At the r2SCAN with HSE06 band edges level, interstitial oxygen in B2O5Pb2 [P1] (remark: further charges may be stable) shows a number of unpaired electrons in the 0 charge state of 0.00, a number of unpaired electrons in the -1 charge state of 1 and a number of unpaired electrons in the -2 charge state of 0.00. According to r2SCAN, CoGeS(010) surface [P2_1/c] (GeS-terminated, with Co beneath) has an E_vac − E_F of 4.76 eV. At the r2SCAN with HSE06 band edges level, F on O's site in Ba2BiTaO6 [C2/m] (site 8j at 0.03 0.27 0.31, in the growth that favours it most) (remark: The perfect crystal gains by a distortion that a defect or a carrier set off in another calculation, so it is probably unstable at 0 K, and these numbers are for the undistorted form) shows a formation energy (E_F = E_g/2) of 1.12 eV. At the HSE06 level, Bi6IrO12(11-20) surface [R-3] (Bi-terminated, with O and BiO beneath, from the bulk band edges) shows an EA of 3.69 eV. At the r2SCAN+U level, triclinic bismuth nickelate(112) surface (O-terminated, with O and 2 O beneath) shows a change in distance of the outermost O atoms from the slab midplane on relaxation of -0.31 Å. At the r2SCAN level, the (2-1-11) surface of Ti6N [P-31m] (ending in 3 Ti over N) shows a change in distance of the outermost Ti atoms from the slab midplane on relaxation of -0.09 Å. According to DD-RSH-CAM, a lithium atom occupying a silicon lattice site in 3C-silicon carbide has a trap level E_t − E_v (3−/2−) of 2.42 eV and a trap depth E_c − E_t (3−/2−) of 0.03 eV. According to r2SCAN, the (101) surface of Ti(AsO4)F [C2/c] (ending in 0.5 F (out of TiAsF) over O, O, TiAsF0.5 (out of TiAsF) and O) has an E_surf of 0.92 J/m². According to r2SCAN, Cu3Fe2MgO8(01-12) surface [R-3m] (terminated by half a layer of Fe, with CuMgO4 beneath) has an E_vac − E_F of 5.23 eV. At the r2SCAN level, the interchange of one Ga atom and one In atom in CuAu-ordered In0.5Ga0.5P (charge: 0) shows a formation energy of a pair of neighbouring anti-site defects of -0.11 eV. At the r2SCAN+rVV10 with HSE06 band edges level, a sulfur-site vacancy in AgInSSe [Cc] shows a trap level E_t − E_v (0/2+) of 0.18 eV and a trap depth E_c − E_t (0/2+) of 1.04 eV. According to r2SCAN with HSE06 band edges, Se on N's site in beta-Si3N4 [P63/m] (site 2c at 1/3 2/3 0.25, in the growth that favours it most) (remark: further charges may be stable) has a charge-state +1 formation energy (E_F at the VB maximum) of 1.69 eV, a charge-state 0 formation energy (E_F at the VB maximum) of 5.57 eV and a charge-state -1 formation energy (E_F at the VB maximum) of 9.26 eV. According to r2SCAN+U, the (31-42) surface of Sr6BiFe(BO3)6 [R-3] (ending in 2 O over O) has a filled surface-state position with respect to the VB maximum of 1.20 eV, an onset of empty surface states below the bulk CB edge of 0.15 eV and a tensile surface stress τ averaged over in-plane directions of 0.3 N/m. At the r2SCAN+rVV10 level, Ti5S8 [Pm] shows a computed monolayer bandgap E_g of 0.00 eV. At the r2SCAN level, a neutral tantalum-site vacancy in C4HfTa3 [Pm-3m] (μ_Ta at the Ta-rich limit) shows a formation energy E_f of 4.23 eV. At the r2SCAN level, the dilute limit of Pd doping in O3OsPb [Fd-3m] (remark: it replaces Pb; with a chemical potential of -0.82 eV for the replaced atom) shows a heat of solution ΔH_sol from the pure element of 0.18 eV.